First-principles data

At the DFT-HSE06 level, CaMg11Pd (P-1) shows a density of states within about 0.4 eV of the Fermi level of 0.430 states/eV per atom.
According to DFT-HSE06, a neutral F vacancy in MnVP2O8F2 (P-1) (28-atom cell) has a computed gap between filled and empty levels of 1.262 eV, a net spin moment of the cell of 9 μB and a largest spin moment on one atom of 3.491 μB.
According to DFT-HSE06, MgAu8Al2 (P-1) has a density of states within about 0.4 eV of the Fermi level of 0.205 states/eV per atom.
According to DFT-PBEsol, a Si dopant on an As site in Ra2HgAs2 (P4/mbm) (1 in 12) has a density of states within about 0.4 eV of the Fermi level of 0.422 states/eV per atom.
According to DFT-r2SCAN, a neutral Rh vacancy (11-fold site) in TaRh2 (P63/mmc) (36-atom cell) has a mean outward shift of the defect site's first shell of neighbours of -0.113 Å and a largest shift of a host atom of 0.291 Å.
At the DFT-HSE06 level, a neutral Si-on-Pt antisite in CoPtSi (F-43m) (24-atom cell, from the pure elements) (remark: doubtful: it includes the strain energy of another functional's geometry) shows a formation energy of 1.64 eV.
According to DFT-HSE06, a thin (110)-oriented layer of TaNiGa (about 12 Å thick, with In for the outermost Ga) has a computed band gap of 0.00 eV.
At the PET-OMat-S (machine-learned potential) level, SrMgPd2Ga (I-4m2) shows a bulk modulus of 60 GPa.
At the DFT-PBEsol level, La2AgSi (P21/m) shows an elastic Debye temperature of 194.0 K.
At the MACE-MPA-0 (machine-learned potential) level, SrIrSi (P4/nmm) (remark: doubtful: it relaxed to a cell whose proportions differ from the given one's by over 8%; without LO-TO splitting) shows a highest zone-center phonon of 314 cm⁻¹.
At the AM05 level, Fr3CuAg2Sb2 (C2/m) (remark: doubtful: it includes the strain energy of another functional's geometry) shows an energy of mixing from Fr3Ag3Sb2 and Fr3Cu3Sb2 in the R-3m structure of -0.144 meV/atom.
At the DFT-HSE06 level, an As dopant on a Te site in ordered CdS0.625Se0.125Te0.25 (Pmm2) (1 in 4) shows a computed gap between filled and empty levels of 0.000 eV.
According to DFT-PBEsol, B20 nickel monosilicide(001) (4.5 Å film) has a surface energy of 1.20 J/m².
At the DFT-r2SCAN level, a neutral Sr vacancy in BaSrCoWO6 (F-43m) (40-atom cell, from the pure elements) (remark: not the ground state; doubtful: the run may have ended in a false, metastable or unconverged electronic or spin state) shows a formation energy of 5.68 eV.
At the DFT-HSE06 level, BeHg3Te4 (I-42m) shows a computed smallest direct gap of 0.856 eV.
At the DD-PBE0 level, a K dopant on a Ca site in Ca4Bi6O13 (Pm) (1 in 8) shows a computed gap between filled and empty levels of 1.821 eV, a net spin moment of the cell of 1 μB and a largest spin moment on one atom of 0.227 μB.
According to r²SCAN0, ordered Ba1.5Sr0.5CuSi2O7 (Cm) has a volume of 14.7 Å³ per atom.
According to HSE06+D3(BJ), a freestanding sheet of ordered Hf0.6Ti0.4S0.8Se1.2 (Cm) (1 layer) (remark: doubtful: it includes the strain energy of another functional's geometry) has a formation energy of -1.39 eV per atom.
According to DFT-r2SCAN, a neutral Ca interstitial in Cs2CaH4 (I4/mmm) (35-atom cell) has a largest shift of a host atom of 0.504 Å.
According to N12, La2Ru3Ni (R-3m) has a formation energy of -0.22 eV per atom.
According to HSE12s+SOC, SrCa2Te3 (P-3m1) has an electron effective mass of 0.34 electron masses.
At the HSE12s level, a neutral Cu vacancy in CaCu2P2 (I4/mmm) (25-atom cell) shows a density of states within about 0.4 eV of the Fermi level of 0.100 states/eV per atom.
According to DFT-r2SCAN, CaLaCo4Ge4 (P4/mmm) has a volume of 16.5 Å³ per atom.
According to DFT (LDA), ZrSnTe4 (P2/m) (remark: doubtful) has a density of states within about 0.2 eV of the Fermi level of 0.494 states/eV per atom.